r2SCAN gives SrCa2Pt9 (space group R-3m, No. 166) a mean Bader charge (Sr) of 1.45 e, a mean Bader charge (Ca) of 1.43 e and a mean Bader charge (Pt) of -0.48 e.
r2SCAN+rVV10 gives CeAcUS6 (space group P-31c, No. 163) a net moment of 0.11 μB per atom.